First-principles data

Ca₃YZr₂As₆ (space group C2/m)
functional: r²SCAN
average QTAIM charge of Ca: 1.42 e
average QTAIM charge of Y: 1.80 e
average QTAIM charge of Zr: 1.84 e
average QTAIM charge of As: -1.63 e

Gd3GaO6 (space group Cmc21)
functional: r²SCAN
average QTAIM charge of Gd: 2.15 e
average QTAIM charge of Ga: 1.85 e
average QTAIM charge of O: -1.38 e

AgAuCl4 (space group C2/c)
functional: r²SCAN+rVV10
average QTAIM charge of Ag: 0.63 e
average QTAIM charge of Au: 0.84 e
average QTAIM charge of Cl: -0.37 e

Y₂Ni₁₂Si₇ (space group P6̄)
functional: r²SCAN
average QTAIM charge of Y: 1.72 e
average QTAIM charge of Ni: -0.40 e
average QTAIM charge of Si: 0.20 e

CeIn₂GaCl₆ (space group P2₁/c)
functional: r²SCAN+U
average QTAIM charge of Ce: 2.08 e
average QTAIM charge of In: 0.81 e
average QTAIM charge of Ga: 0.78 e
average QTAIM charge of Cl: -0.75 e

Sr3Ag7Zn2 (space group R-3m)
functional: r²SCAN
average QTAIM charge of Sr: 1.33 e
average QTAIM charge of Ag: -0.57 e
average QTAIM charge of Zn: 0.02 e

CrZn₃ (space group I4/mmm)
functional: r²SCAN
average QTAIM charge of Cr: 0.56 e
average QTAIM charge of Zn: -0.19 e

Ta₅Mo (space group C2/m)
functional: r²SCAN
average QTAIM charge of Ta: 0.12 e
average QTAIM charge of Mo: -0.62 e

W5Mo6Al (space group Immm)
functional: r²SCAN
average QTAIM charge of W: -0.10 e
average QTAIM charge of Mo: -0.10 e
average QTAIM charge of Al: 1.08 e

MgZr₂Pt₉ (space group P4/mmm)
functional: r²SCAN
average QTAIM charge of Mg: 1.65 e
average QTAIM charge of Zr: 1.95 e
average QTAIM charge of Pt: -0.62 e

TlBa₂RuO₆ (space group C2/m)
functional: r²SCAN
average QTAIM charge of Tl: 1.66 e
average QTAIM charge of Ba: 1.60 e
average QTAIM charge of Ru: 2.11 e
average QTAIM charge of O: -1.16 e

RbGdSiSe4 (space group P21)
functional: r²SCAN+rVV10
average QTAIM charge of Rb: 0.83 e
average QTAIM charge of Gd: 1.89 e
average QTAIM charge of Si: 2.26 e
average QTAIM charge of Se: -1.24 e

TiAu3Al (space group Pm-3m)
functional: r²SCAN
average QTAIM charge of Ti: 1.55 e
average QTAIM charge of Au: -1.14 e
average QTAIM charge of Al: 1.86 e

Sr₃Ni₃Cu (space group Cmcm)
functional: r²SCAN
average QTAIM charge of Sr: 1.19 e
average QTAIM charge of Ni: -0.98 e
average QTAIM charge of Cu: -0.63 e

Mg6InBi5 (space group P-1)
functional: r²SCAN+rVV10
average QTAIM charge of Mg: 1.49 e
average QTAIM charge of In: -0.85 e
average QTAIM charge of Bi: -1.62 e

Li₂ScIrO₆ (space group P2₁/c)
functional: r²SCAN
average QTAIM charge of Li: 0.91 e
average QTAIM charge of Sc: 2.11 e
average QTAIM charge of Ir: 2.47 e
average QTAIM charge of O: -1.07 e

YMn₃Si₂ (space group C2/m)
functional: r²SCAN
average QTAIM charge of Y: 1.68 e
average QTAIM charge of Mn: 0.20 e
average QTAIM charge of Si: -1.14 e

K2CuPdF6 (space group I4/mmm)
functional: r²SCAN+U
average QTAIM charge of K: 0.91 e
average QTAIM charge of Cu: 1.41 e
average QTAIM charge of Pd: 1.30 e
average QTAIM charge of F: -0.75 e

C₁₂H₁₄N₂O₅ (space group P1̄)
functional: r²SCAN+rVV10
average QTAIM charge of C: 0.49 e
average QTAIM charge of H: 0.22 e
average QTAIM charge of O: -1.26 e
average QTAIM charge of N: -1.34 e

CsRb₂GaBi₂ (space group Ibam)
functional: r²SCAN+rVV10
average QTAIM charge of Cs: 0.65 e
average QTAIM charge of Rb: 0.72 e
average QTAIM charge of Ga: 0.16 e
average QTAIM charge of Bi: -1.12 e

YVB₄ (space group P6/mmm)
functional: r²SCAN
average QTAIM charge of Y: 1.40 e
average QTAIM charge of V: 1.39 e
average QTAIM charge of B: -0.70 e

C₆H₆BClO₂ (space group P2₁/c)
functional: r²SCAN+rVV10
average QTAIM charge of C: -0.12 e
average QTAIM charge of H: 0.26 e
average QTAIM charge of B: 2.30 e
average QTAIM charge of O: -1.46 e
average QTAIM charge of Cl: -0.25 e

CoPtS₄ (space group C2/m)
functional: r²SCAN+rVV10
average QTAIM charge of Co: 0.78 e
average QTAIM charge of Pt: 0.50 e
average QTAIM charge of S: -0.32 e

Mg₅O(OH)₈ (space group P3̄m1)
functional: r²SCAN+rVV10
average QTAIM charge of Mg: 1.76 e
average QTAIM charge of O: -1.48 e
average QTAIM charge of H: 0.56 e

ScNiC (space group P42/mmc)
functional: r²SCAN
average QTAIM charge of Sc: 1.73 e
average QTAIM charge of Ni: -0.08 e
average QTAIM charge of C: -1.65 e

FrAs₂ (space group C2/m)
functional: r²SCAN+rVV10
average QTAIM charge of Fr: 0.73 e
average QTAIM charge of As: -0.37 e

ScAu2Zn (space group P4/mmm)
functional: r²SCAN
average QTAIM charge of Sc: 1.66 e
average QTAIM charge of Au: -1.08 e
average QTAIM charge of Zn: 0.50 e

CsOsRhP₂ (space group I4̄m2)
functional: r²SCAN
average QTAIM charge of Cs: 0.76 e
average QTAIM charge of Os: -0.05 e
average QTAIM charge of Rh: -0.15 e
average QTAIM charge of P: -0.28 e

Cs₂RbVBr₆ (space group Fm3̄m)
functional: r²SCAN+U+rVV10
average QTAIM charge of Cs: 0.88 e
average QTAIM charge of Rb: 0.82 e
average QTAIM charge of V: 1.66 e
average QTAIM charge of Br: -0.71 e

C₇H₈N₂O₂ (space group Cc)
functional: r²SCAN+rVV10
average QTAIM charge of C: 0.12 e
average QTAIM charge of H: 0.17 e
average QTAIM charge of O: -0.56 e
average QTAIM charge of N: -0.53 e

La3AlSi2 (space group Pnma)
functional: r²SCAN
average QTAIM charge of La: 1.20 e
average QTAIM charge of Al: 0.68 e
average QTAIM charge of Si: -2.14 e

Au₂Zn₃Ga (space group Pmc2₁)
functional: r²SCAN
average QTAIM charge of Au: -0.91 e
average QTAIM charge of Zn: 0.43 e
average QTAIM charge of Ga: 0.52 e